Calculated properties

Within r2SCAN+rVV10, Cs2Hg2ThS5 in P2/c is found to have a ΔEf of -1.30 eV per atom.

Within r2SCAN meta-GGA, Ti6IrSn in Pm-3, no. 200 is found to have a mean Ti Bader volume of 12.8 Å3, a mean Ir Bader volume of 29.3 Å3 and a mean Sn Bader volume of 27.0 Å3.

Ca2PdPt3Ga4 in P-4m2 was studied in r2SCAN meta-GGA, where its Ga 4p orbital occupancy per atom equals 2.3 and its barycentre of the filled part of the Ga 4p band referenced to the Fermi energy equals -3.48 eV.

Within r2SCAN meta-GGA, Ta2MoCr in P4/mmm, no. 123 is found to have a ΔEf of -0.03 eV per atom.

ScHfZr6 in Amm2 was studied in r2SCAN meta-GGA, where its ΔEf equals 0.00 eV per atom.

Within r2SCAN+U, Ho2CuB4O10 in P21/c, no. 14 is found to have a ΔEf of -2.96 eV per atom.

Zn4CrSe5 in Cm, no. 8 was studied in r2SCAN meta-GGA, where its worst-axis resistivity scaling figure of merit ρ0 × λ equals 210 ×10⁻¹⁶ Ω m² and its degree of transport spin polarisation equals 100 %.

BaEr2CoO5 in Pnma, no. 62 was studied in HSE06 hybrid DFT (remark: 4f levels left out), where its calculated minimum direct band gap equals 3.89 eV.

Cu2CdGeTeSe3 in Cm, no. 8 was studied in r2SCAN+rVV10, where its Ge 4p orbital occupancy per atom equals 2.3, its Te 5s orbital occupancy per atom equals 1.8, its normalized first moment of the occupied Te 5s projected density of states about the VBM equals -11.75 eV, its Te 5p orbital occupancy per atom equals 4.6, its normalized first moment of the occupied Te 5p projected density of states about the VBM equals -3.21 eV and its Se 4p orbital occupancy per atom equals 4.7.

CsRbSiTeS2 in C2/m, no. 12 was studied in r2SCAN+rVV10 shifted to the HSE06 gap, where its refractive index along the b axis at 589 nm equals 1.97, its refractive index along a* (λ = 589 nm) equals 2.09 and its refractive index nc at 589 nm equals 2.23.

Li4BiInO6 in C2, no. 5 was studied in HSE06 hybrid DFT, where its calculated VBM–CBM gap equals 3.41 eV.

Within HSE06 hybrid DFT, KYbP2O7·2H2O in P21/c, no. 14 is found to have a calculated VBM–CBM gap of 4.78 eV.